crystal & space group & case & method & result \\
\hline
wurtz-stannite Cu2CdSiSe4 & - & uniaxially strained by +2% along [010] & r2SCAN meta-GGA & energy relative to the unstrained cell 1.871 meV/atom; uniaxial stress, positive in tension 1.343 GPa \\
Ca3Sb2S4Te2 & R-3m & +0.75% isotropic strain within the (0001) plane & r²SCAN+D3(BJ) & energy relative to the unstrained cell 0.925 meV/atom; mean in-plane stress, positive in tension 0.750 GPa \\
ZrIr2Zn & P4/mmm & -0.75% isotropic strain within the (110) plane & PET-OMat-S (machine-learned potential) & energy relative to the unstrained cell 2.205 meV/atom; mean in-plane stress, positive in tension -2.971 GPa \\
L12 TaRh3 & - & uniaxial [001] strain of +2.4%, laterally clamped & PET-OMAD-S (machine-learned potential) & energy relative to the unstrained cell 10.12 meV/atom; uniaxial stress, positive in tension 9.412 GPa \\